Calculated properties

gaseous Te(NH2)(OtBu), name: amido(tert-butoxo)tellurium by ωB97X-D3(BJ) -> zero-point vibrational energy 4.152 eV